Simulation summary

## V5Mo4Ni [P4/mmm]
r2SCAN results
lightness (L*): 81
a* value: 2
colour coordinate b*: 2
colour coordinate C* (CIELAB): 2

## MgPt2In4 [R-3m]
r2SCAN results
lightness (L*): 86
a* value: 0.00
colour coordinate b*: 18
colour coordinate C* (CIELAB): 18

## Sc3RuGa3Si2 [P-62m]
r2SCAN results
lightness (L*): 75
a* value: 2
colour coordinate b*: -7
colour coordinate C* (CIELAB): 7

## Y3MgCu3 [Cmcm]
r2SCAN results
lightness (L*): 85
a* value: -2
colour coordinate b*: 17
colour coordinate C* (CIELAB): 17

## Ba5Ga5Pb [P-6m2]
r2SCAN results
lightness (L*): 76
a* value: 2
colour coordinate b*: 1
colour coordinate C* (CIELAB): 3

## YIrIn [P-62m]
r2SCAN results
lightness (L*): 73
a* value: 3
colour coordinate b*: -6
colour coordinate C* (CIELAB): 7

## BaYbCdSbP [Cmc21]
r2SCAN+rVV10 results
lightness (L*): 67
a* value: -1
colour coordinate b*: -4
colour coordinate C* (CIELAB): 4

## Mg4Pd2AgAu [R-3m]
r2SCAN results
lightness (L*): 85
a* value: 9
colour coordinate b*: 0.00
colour coordinate C* (CIELAB): 9

## Ag6ZnSn [P-1]
r2SCAN results
lightness (L*): 89
a* value: 2
colour coordinate b*: 3
colour coordinate C* (CIELAB): 3

## Ca4AuGa [C2/c]
r2SCAN results
lightness (L*): 85
a* value: -1
colour coordinate b*: 4
colour coordinate C* (CIELAB): 4

## YSc2Pd4Ga [R-3m]
r2SCAN results
lightness (L*): 74
a* value: 4
colour coordinate b*: 8
colour coordinate C* (CIELAB): 9

## Y3InN [P63/mmc]
r2SCAN results
lightness (L*): 72
a* value: 2
colour coordinate b*: 4
colour coordinate C* (CIELAB): 4